{"compound": "α-cristobalite SiO2(101) with 4.9 single silanols per nm²", "system": "Cl atom (bonded to B) of intact adsorbed BCl3, coverage 0.61 per nm²", "method": "r2SCAN+rVV10", "chlorine–boron bond length [Å]": 1.81, "vertical distance above the highest heavy atom of the adsorbate-free surface [Å]": 2.3}